With HSE06 ΔSCF on r2SCAN geometries, we obtain for an oxygen substitutional on arsenic next to an oxygen substitutional on arsenic in aluminium arsenide (charge +2, atom: Al with 2 O at 1.89 Å and 2 As at 2.58 Å, 1.9 Å from the defect) (remark: such values missed their lab check, which had only other elements; one k-point can split like atoms by about 0.3 eV) an Al 2p XPS chemical shift relative to the defect-free host of 2.25 eV.

With HSE06 ΔSCF, we obtain for an Al atom (bonded to 5 O at 1.80 to 1.90 Å; 3.4 Å from the defect's centre; 4.0 Å into the amorphous Al2O3 from the interface) at an O vacancy (charge 0; 1.9 Å into the amorphous Al2O3 from the interface) in a stack of a-Al₂O₃/β-Ga₂O₃(2̄01) (remark: atoms' shifts narrowly missed their lab check; one small model of the interface; the glass has partly ordered; the frozen core made Al's shifts 12% off in test molecules) a ΔE_B(Al 2p) relative to the same atom in the defect-free system of -0.11 eV.

Calculations on an Al atom (bonded to 4 N at 1.89 to 1.91 Å; 3.3 Å from the defect's centre; 3.3 Å into the Al0.25Ga0.75N from the interface at the metal face (0001) of Al0.25Ga0.75N) at interstitial H (charge +1; 1.4 Å into the Al0.25Ga0.75N from the interface at the metal face (0001) of Al0.25Ga0.75N) in a stack of Al₀.₂₅Ga₀.₇₅N/Si₃N₄ heterostructure formed on the polar surfaces of Al₀.₂₅Ga₀.₇₅N with HSE06 ΔSCF (remark: atoms' shifts narrowly missed their lab check; one small model of the interface; the frozen core made Al's shifts 12% off in test molecules) yield a ΔE_B(Al 2p) relative to the same atom in the defect-free system of 0.45 eV.

With PBEsol ΔSCF on HSE06 geometries, we obtain for an Al atom (bonded to 4 O at 1.80 to 1.98 Å and 1 Al at 2.71 Å; 1.5 Å from the defect's centre; 1.5 Å into the amorphous Al2O3 from the interface at the C face (000-1) of 4H-SiC) at an O vacancy (charge 0; 2.1 Å into the amorphous Al2O3 from the interface at the C face (000-1) of 4H-SiC) in a stack of Al2O3 on 4H-SiC(0001) (remark: atoms' shifts narrowly missed their lab check; one small model of the interface; the frozen core made Al's shifts 12% off in test molecules) a ΔE_B(Al 2p) relative to the same atom in the defect-free system of -0.80 eV, an Al 2p chemical shift due to initial-state effects, relative to the same atom in the defect-free system of -0.17 eV and an Al 2p ΔBE, final-state part (with defect minus without, same atom) of -0.63 eV.